Calculated properties

Mg2ZnO3 [I4/mmm], -0.8% uniaxial strain along [100] by DFT-LDA → energy difference ΔE with respect to the unstrained lattice 0.577 meV/atom, σ (uniaxial, tension positive) -2.497 GPa
KTlAl2F8 [No. 65], biaxially strained by +1% in the (001) plane by PET-OMat-S (machine-learned potential) → energy difference ΔE with respect to the unstrained lattice 0.891 meV/atom, half-trace of the in-plane stress tensor (compression negative) 0.983 GPa
Ge2SbAuTe5 [No. 156], biaxially strained by +2% in the (0001) plane by PET-OMat-S (machine-learned potential) → energy difference ΔE with respect to the unstrained lattice 3.422 meV/atom, half-trace of the in-plane stress tensor (compression negative) 0.991 GPa
S [No. 221], ε_[111] = +1%, uniaxial by GGA-PBE (remark: doubtful: the k-mesh, or the interpolation on it, may be too coarse) → energy difference ΔE with respect to the unstrained lattice -0.277 meV/atom, σ (uniaxial, tension positive) -0.082 GPa
wurtzite GaN [No. 186], +3% biaxial (11-20) strain at constant perpendicular cell length by PBE+D3 → energy difference ΔE with respect to the unstrained lattice 25.71 meV/atom, half-trace of the in-plane stress tensor (compression negative) 11.04 GPa
NbSe2, ultrathin sheet, strained +1% along both in-plane axes by PET-OMat-S (machine-learned potential) → energy difference ΔE with respect to the unstrained lattice 2.122 meV/atom, mean in-plane 2D stress (positive = tensile) 0.963 N/m
RuFe3Si4 [No. 146], biaxially strained by -0.5% in the (0001) plane by PET-OMat-S (machine-learned potential) → energy difference ΔE with respect to the unstrained lattice 0.771 meV/atom, half-trace of the in-plane stress tensor (compression negative) -2.143 GPa
tetragonal perovskite KNbO3, ε_[110] = -2.25%, uniaxial by WC → energy difference ΔE with respect to the unstrained lattice 5.404 meV/atom, σ (uniaxial, tension positive) -5.976 GPa